reaction intermediate of GaF3 + Al(CH3)2Cl → GaClF2 + Al(CH3)2F (ligand exchange, gas phase), singlet, with both the reactant and the product bonds by PBE0-D3(BJ)//ωB97X-D3(BJ) (remark: not checked against measurements) -> enthalpy minus the summed enthalpies of the isolated reactants, all at 298 K -185.9 kJ mol⁻¹
product complex of the gas-phase reaction Ru(C2H5)Cp(CO)2 + Si(O)(OSiH3)3 → Ru(C2H4)Cp(CO)2 + Si(OH)(OSiH3)3, doublet; second reactant: a molecular model of a non-bridging oxygen, which is an Si-O radical; surface modeled: silica by ωB97M-V//ωB97X-D3(BJ) (remark: not checked against measurements) -> enthalpy minus the summed enthalpies of the isolated reactants, all at 298 K -155.2 kJ mol⁻¹
an intermediate of the gas-phase ligand exchange AlH(CH3)2 + AlI3 → AlH(CH3)I + Al(CH3)I2, singlet, with both the old and the new bonds by ωB97M-V//ωB97X-D3(BJ) (remark: not checked against measurements) -> enthalpy minus the summed enthalpies of the isolated reactants, all at 298 K -99.7 kJ mol⁻¹
reaction intermediate of MoOCl3 + AlI3 → MoOCl2I + AlClI2 (ligand exchange, gas phase), doublet, with both the old and the new bonds by ωB97M-V//ωB97X-D3(BJ) (remark: not checked against measurements) -> enthalpy minus the summed enthalpies of the isolated reactants, all at 298 K -116.3 kJ mol⁻¹